Computed values

With HSE06 on r2SCAN geometries, we obtain for a Zn atom (bonded to 4 O at 1.89 to 2.09 Å) in a-InGaZnO<sub>4</sub> at a low density of 4.75 g/cm³ (defect-free, melt-quenched sample 8) (remark: such values missed their lab check; a learned potential made the glass) a quadrupole coupling C_Q of ⁶⁷Zn of 25.9 MHz.